First-principles data

1. pristine Cu(111), reaction Ru(tmm)(CO)3 → Ru(tmm)(CO)2* + CO* (Ru(tmm)(CO)3 = tricarbonyl(trimethylenemethane)ruthenium) at a full inhibitor layer of 1,2,4-triazole (bound by triazole → C2H2N3* + ½ H2; 5.4 per nm²), supercell area of 1.48 nm²: r²SCAN+rVV10 (remark: a spectator ligand has slipped on or left its metal; the inhibitors move aside, over an unknown barrier) Bader charge of the reacting Cu atom at the transition state 0.02 e, Bader charge of the reacting Ru atom at the transition state 0.91 e, Bader charge of the reacting C atom at the transition state 1.12 e